α-quartz GeO2 in P3121, trigonal, vacancy-hydrogen pair (V_Ge–H_i), charge 0, spin 1/2, about C1 symmetry, nucleus: Ge with 4 O at 1.73 to 1.78 Å, 1.78 Å from the atom with the most spin by DD-PBE0 on HSE06 geometries -> ⁷³Ge NQCC (eQV_zz/h) -9.45 MHz, Voronoi atomic spin population ρ -0.007 electrons